Calculated properties

* Rb2S3 [Cmc21], +1% biaxial strain in the (100) plane, other dimensions held: LDA (remark: doubtful: the differences between the cells may be largely numerical noise or rounding) CBM effective mass 0.64 m_e